Computed values

With SevenNet-0 (machine-learned potential), we obtain for LaNi4Ga2Al (R-3m) a volume of 15 Å³/atom. Calculations on Zr$_{2}$MoGe$_{2}$ (#127) (fixed Ti$_{2}$MoGe$_{2}$ cell) with HSE06 yield an average DOS within approximately ±0.2 eV of the Fermi level of 0.192 states/eV per atom, a Voigt–Reuss–Hill shear modulus of 156.8 GPa, an isotropic Young's modulus in the Voigt–Reuss–Hill (VRH) scheme of 398.1 GPa, a c$_{11}$ of 459.2 GPa, a c$_{12}$ of 221.8 GPa and a c$_{13}$ of 202.6 GPa.